Computed values

NaSrInF6 [P312], at 2.5 GPa by DFT-PBEsol (remark: without LO-TO splitting) => highest phonon wavenumber at q = 0 (without LO–TO splitting) 502 cm^-1